Calculated properties

NaCl-type SnSb, under uniaxial strain of -2% in the [111] direction | optB86b-vdW (remark: doubtful: the k-mesh, or the interpolation on it, may be too coarse) | density of electronic states g(E) within roughly 0.2 eV on either side of the Fermi level: 0.495 states/eV per atom | ⟨v_F⟩: 12.70 10⁵ m/s
Na7LiB4O10 (P1), -2% biaxial strain in the (001) plane | SevenNet-l3i5 (machine-learned potential) | atomic volume: 11 Å3/atom
HfZrO4 (I41/a), +1.5% biaxial strain in the (001) plane | SevenNet-l3i5 (machine-learned potential) | atomic volume: 12 Å3/atom
Zr3Si3N8 (R3), +2.4% (0001) biaxial strain | GGA-PBEsol | ε_⊥ (normal to the (0001) plane): -1.153 %
Al4SbPAs2 (Pm) | GGA-PBE | calculated smallest direct gap: 0.726 eV
L12 LaSn3 (Pm-3m), +0.75% uniaxial strain along [001] | GGA-PBEsol | crystal density: 7.741 g/cc | mean nearest-neighbor separation: 3.337 Å | minimum first-shell coordination distance d_min of Sn: 3.337 Å | first-shell Sn bond distance (max.): 3.354 Å | avg. transverse strain ε_T: -0.251 %
Ca2N (R-3m) | TPSS | density of electronic states g(E) within roughly 0.2 eV on either side of the Fermi level: 0.301 states/eV per atom | ⟨v_F⟩: 4.588 10⁵ m/s
InGaN2 (Cm) | MACE-MPA-0 (machine-learned potential) | formation enthalpy: -0.2 eV/atom